{"compound": "pristine Ru(0001)", "system": "surface Ru atom (bonded to 9 Ru, and to 2 C of the adsorbate; level with the adsorbate-free surface's top heavy atom; one of 3 alike) beside the adsorbed product of the step RuCp2 → Ru(C5H5)* + C5H5*, at a coverage of 0.99/nm²", "method": "r2SCAN ΔSCF on r2SCAN+rVV10 geometries", "remark": "its lab check passed, but had no case like this; the product may have lower forms", "EB(Ru 3d5/2) (EF = 0, calibrated to one experimental line) [eV]": 279.71, "ruthenium 3d5/2 core-electron binding energy shift (ΔCEBE) from the same level in the substrate [eV]": -0.28, "Ru 3d5/2 BE shift from the substrate line (initial-state part only) [eV]": -0.25, "final-state component of the Ru 3d5/2 CLS (referenced to the substrate line) [eV]": -0.03}